DFT results

Within HSE, monoclinic Ag3InSr2 (space group Cm, No. 8) (at 1 GPa) is found to have a density of states within about 0.2 eV of the Fermi energy of 0.480 states/eV per atom. tetragonal Mo2NiSi2 (space group P4/mbm, No. 127) was studied in GGA-PBEsol, where its formation energy equals -0.4 eV atom⁻¹. Within LDA, orthorhombic Hf2Sn (space group Cmmm, No. 65) is found to have a theoretical energy band gap of 0.0 eV. Within HSE, monoclinic ClIRb (space group Cm, No. 8) is found to have a theoretical energy band gap of 3.0 eV. Within PET-OMAD-S (machine-learned potential), monoclinic As2PS3Sc6 (space group C2/m, No. 12) is found to have a formation energy of -1.8 eV atom⁻¹. orthorhombic N4Zr3 (space group Pnma, No. 62) was studied in r²SCAN, where its formation energy equals -1.8 eV atom⁻¹. Within GGA-PBEsol, HfPbGe2O8 (space group C2/m) is found to have a speed of sound (shear waves, polycrystal) of 3.416 km s⁻¹ and a θ_D from elastic constants of 505.7 K. Within GGA-PBEsol, monoclinic Cl4CsK2Tl (space group P2/m, No. 10) (+2.4% biaxial strain in the (001) plane, other dimensions held) (remark: without LO-TO splitting) is found to have a highest phonon wavenumber at q = 0 (without LO–TO splitting) of 144 cm-1. In the lab, Al0.5In0.5N (alloy, wurtzite, P63mc) shows an optical gap of 2.56 eV (film, sputtered on sapphire, degenerate n-type 10^20-10^21 cm-3, Burstein-Moss shifted). Within B3PW91, rhombohedral AlInN2 (space group R3m, No. 160) (+3% biaxial strain in the (10-10) plane, other dimensions held) is found to have a theoretical E_g (direct) of 1.909 eV. monoclinic Ba2PbSe4Sr (space group P2/m, No. 10) was studied in r²SCAN, where its theoretical energy band gap equals 2.5 eV. hexagonal C2SiTa2Zr (space group P63mc, No. 186) was studied in GGA-PBEsol, where its density of states within about 0.4 eV of the Fermi energy equals 0.363 states/eV per atom, its G_VRH equals 127.6 GPa, its Hill-averaged Young's modulus equals 322.8 GPa, its c11 equals 360.2 GPa, its c12 equals 123.8 GPa and its c13 equals 186.8 GPa. orthorhombic Cu6S4Se4SnW (space group Imm2, No. 44) was studied in r²SCAN, where its directional harmonic mean hole mass ⟨1/m_h*⟩⁻¹ equals 0.378 m_0, its largest normal-mode wavenumber at the simulation cell's Brillouin-zone center equals 426.7 cm-1 and its formation energy referenced to the F-43m phases of Cu6SnWSe8 and Cu6SnWS8 equals 2.323 meV per atom.